{"formula": "ZrMo2 Laves phase", "observed": "density 8605 kg/m³ (C15 Laves, polycrystal, X-ray density)", "xc": "r²SCAN", "density [g/cm³]": 8.58, "energy above competing phases [meV/atom]": -106, "cohesive energy [eV/atom]": 5.78, "states at Fermi level [per eV per atom]": 0.50}
{"formula": "LaScIr", "sg": "P4/nmm", "case": "(111) slab", "xc": "r2SCAN+rVV10", "work function [eV]": 3.4}
{"formula": "Mg2InSbN4", "sg": "Pmn2_1", "case": "Co_Mg defect", "xc": "the study of a defect in HSE06 (with r2SCAN's lattice and size correction)", "defect's donor level by HSE06, below the conduction-band bottom [eV]": 1.35, "defect's deepest level by HSE06, from the nearer band edge [eV]": 0.93}
{"formula": "Ca5Al5Sn", "sg": "P-6m2", "xc": "r²SCAN", "energy of the cheapest swap of two unlike atoms [eV]": 0.89}
{"formula": "MgZn2Se3", "sg": "Cc", "xc": "HSE", "calculated band gap [eV]": 2.8}
{"formula": "ScHf4TaGe4", "sg": "P4/m", "case": "(210) slab", "xc": "r²SCAN", "work function [eV]": 3.8}
{"formula": "In2TiO5", "sg": "Pnma", "xc": "a search for hops corrected in HSE06 (with a learned potential, which alone relaxed some or all structures)", "remark": "here with no correction for the supercell's size", "migration barrier for O by vacancies in all three directions, by HSE06 [eV]": 1.10}
{"formula": "Ag2CdSiSe3S", "sg": "Cm", "case": "P_S defect", "xc": "r2SCAN+rVV10, against HSE06's band edges", "defect's acceptor level, above the valence-band top [eV]": 0.81, "defect's deepest level, from the nearer band edge [eV]": 0.70, "peak of the defect's emission [eV]": 0.60, "defect's classical barrier to capture [eV]": 0.42}
{"formula": "Ba4InI3", "sg": "Pm-3m", "xc": "r2SCAN+rVV10", "density [g/cm³]": 5.04, "energy above competing phases [meV/atom]": 24, "cohesive energy [eV/atom]": 3.34, "states at Fermi level [per eV per atom]": 0.61}
{"formula": "Ta4NbC4", "sg": "I4/m", "case": "(310) slab", "xc": "r²SCAN", "surface energy [J/m2]": 2.1}
{"formula": "M'-GdTaO4", "xc": "HSE", "calculated band gap [eV]": 5.7}
{"formula": "Sr3Cu2Fe2O5Se2", "sg": "I4/mmm", "xc": "r²SCAN", "density [g/cm³]": 5.82, "energy above competing phases [meV/atom]": -10, "cohesive energy [eV/atom]": 4.91}
{"formula": "ordered Cd0.25Zn0.75Te", "sg": "I-42m", "xc": "HSE", "calculated least direct gap [eV]": 2.00, "calculated band gap with spin-orbit coupling [eV]": 1.69}
{"formula": "Li2NiSnO4", "sg": "I-4m2", "xc": "r²SCAN", "calculated least direct gap [eV]": 2.15}
{"formula": "Ge2Te3", "sg": "R-3m", "xc": "rev-vdW-DF2", "net magnetic moment [μB/atom]": 0.0}
{"formula": "La2PS", "sg": "R-3m", "xc": "r2SCAN+rVV10", "shear modulus [GPa]": 47, "Young's modulus [GPa]": 119}
{"formula": "Hg2CdTeSe2", "sg": "Cmc2_1", "case": "V_Te defect", "xc": "a hydrogen-like model (on r2SCAN+rVV10's band mass)", "remark": "a hydrogen-like estimate", "defect's donor level by HSE06, below the conduction-band bottom [eV]": 0.00, "defect's deepest level by HSE06, from the nearer band edge [eV]": 0.01}
{"formula": "W5Ge3", "sg": "I4/mcm", "case": "(112) surface", "xc": "r²SCAN", "surface energy [J/m2]": 1.6}
{"formula": "K2Ti8O17", "sg": "C2/m", "xc": "r2SCAN+U", "volume [Å³/atom]": 13}
{"formula": "Lu7ScNb8C16", "sg": "P-1", "case": "no spin", "xc": "r²SCAN", "volume [Å³/atom]": 12}
{"formula": "Nb4GaC2", "sg": "Cmcm", "xc": "GGA-PBEsol", "density [g/cm³]": 8.08, "energy above competing phases [meV/atom]": 29, "states at Fermi level [per eV per atom]": 0.44}
{"formula": "Li2Sn2S3", "sg": "C2/m", "xc": "HSE", "calculated band gap [eV]": 0.7}
{"formula": "CsGeTaS5", "sg": "P-1", "xc": "r²SCAN", "shear modulus [GPa]": 10, "Young's modulus [GPa]": 26}
{"formula": "Zn2In2O5", "sg": "R3m", "xc": "HSE", "complexity factor of the electrons in HSE06": 1, "electron mass in HSE06, in the lightest direction [mₑ]": 0.24, "electron mass in HSE06, in the heaviest direction [mₑ]": 0.24, "least vertical distance from the electrons' band to the next, near its edge, in HSE06 [eV]": 1.96, "assured complexity factor of the electrons in HSE06": 1, "assured density-of-states mass of the electrons in HSE06 [mₑ]": 0.23}
{"formula": "Th2AsON", "sg": "P3m1", "case": "V_N^{0} defect", "xc": "r²SCAN", "change of the net moment by a vacancy [μB]": 0.00}
{"formula": "dittmarite-type KMnPO4·H2O", "xc": "r2SCAN+U", "volume [Å³/atom]": 12}
{"formula": "hcp Hf", "sg": "P63/mmc", "case": "(21-30) surface", "observed": "Hf (P63/mmc): work function 3.65 eV", "xc": "r²SCAN", "work function [eV]": 3.4}
{"formula": "Mg16TeS15", "sg": "I-43m", "case": "(310) surface", "xc": "r²SCAN", "surface energy [J/m2]": 0.9}
{"formula": "alpha-Ta5Si3", "sg": "I4/mcm", "xc": "r²SCAN", "elongation of the equilibrium shape": 1, "flatness of the equilibrium shape": 1.182, "share of the equilibrium shape on its main form of face [%]": 29, "mean surface energy of the equilibrium shape [J/m²]": 2.53, "formation energy of a 5 nm particle [eV per atom]": -0.307, "sphericity of the equilibrium shape": 0.97}
{"formula": "K3BiO3", "sg": "I-43m", "xc": "DD-r2SCANH with spin-orbit coupling", "excess of the least direct gap over the band gap by DD-r2SCANH [eV]": 0.03}
{"formula": "Cu2SeCl", "sg": "I-42d", "case": "(211) surface", "xc": "r2SCAN+rVV10", "surface energy [J/m2]": 0.5}
{"formula": "Zr3SiN", "sg": "Cmcm", "xc": "r²SCAN", "density [g/cm³]": 6.31, "energy above competing phases [meV/atom]": -25, "cohesive energy [eV/atom]": 6.61, "states at Fermi level [per eV per atom]": 0.43}